Calculated properties

Q: What does r2SCAN give for BeP₂O₆ (P2₁/c)?
A: The elastic constant (C11) is 67.5 GPa, the elastic constant (C12) is -8.0 GPa, the elastic constant (C13) is 26.2 GPa, the elastic constant (C22) is 166 GPa, the elastic constant (C23) is 24.5 GPa and the elastic constant (C33) is 215 GPa.

Task: estimate the r2SCAN result for ZrNb2P (Cmcm).
Answer: elastic constant (C44) 102 GPa, elastic constant (C55) 113 GPa and elastic constant (C66) 87.6 GPa

Task: estimate the r2SCAN result for L21 ScAg₂In.
Answer: elastic constant (C11) 105 GPa, elastic constant (C12) 91.1 GPa and elastic constant (C44) 64.8 GPa

Task: estimate the r2SCAN+rVV10 result for SrSn₃Se₄ (Pm).
Answer: elastic constant (C11) 52.7 GPa, elastic constant (C12) 36.9 GPa, elastic constant (C13) 11.4 GPa, elastic constant (C22) 75.5 GPa, elastic constant (C23) 12.3 GPa and elastic constant (C33) 65.8 GPa

Task: estimate the r2SCAN+U result for LiMnCrO₄ (Imma).
Answer: elastic constant (C11) 282 GPa, elastic constant (C12) 68.4 GPa, elastic constant (C13) 97.5 GPa, elastic constant (C22) 224 GPa, elastic constant (C23) 107 GPa and elastic constant (C33) 222 GPa

Task: estimate the r2SCAN result for Cu₂Au₃Zn₂ (C2/m).
Answer: elastic constant (C44) 21.2 GPa, elastic constant (C55) 43.8 GPa, elastic constant (C66) 48.8 GPa, elastic constant (C15) 8.4 GPa, elastic constant (C25) -7.6 GPa and elastic constant (C35) 1.8 GPa

Q: What does r2SCAN give for La3Au4In7 (C2/m)?
A: The elastic constant (C44) is 42.4 GPa, the elastic constant (C55) is 29.2 GPa, the elastic constant (C66) is 32.8 GPa, the elastic constant (C15) is 2.4 GPa, the elastic constant (C25) is -9.1 GPa and the elastic constant (C35) is 4.1 GPa.

Task: estimate the r2SCAN+rVV10 result for ScAsS3 (Pnma).
Answer: elastic constant (C11) 55.1 GPa, elastic constant (C12) 29.2 GPa, elastic constant (C13) 18.1 GPa, elastic constant (C22) 111 GPa, elastic constant (C23) 13.4 GPa and elastic constant (C33) 27.7 GPa